Calculated properties

r2SCAN+rVV10, calibrated run on double perovskite RuLa2LiO6, element: Ru finished: isomer shift of ⁹⁹Ru = 0.10 mm/s